r2SCAN+rVV10 shifted to the HSE06 gap predicts that Br$_{6}$NpPb (No. 148) has a refractive index at long wavelengths of 2.08, an electronic permittivity of 4.34, a refractive index at 589 nm of 2.19, a birefringence at long wavelengths of 0.002, a birefringence at 589 nm of 0.011 and an onset of direct absorption at 1 per μm of 2.71 eV.
DFT-r2SCAN gives CrFe$_{2}$Ge (No. 216) a wavelength (dip in reflectance) of 480 nm and a reflectance (dip in reflectance) of 44 %.